Computed values

According to PBEsol+D3(BJ), Al3Zn2MgSb3Te3 (Cm, No. 8) (remark: doubtful: it includes the strain energy of another functional's geometry) has an energy of mixing from ZnAlSbTe and MgAlSbTe in the R3m structure of 1.823 meV/atom.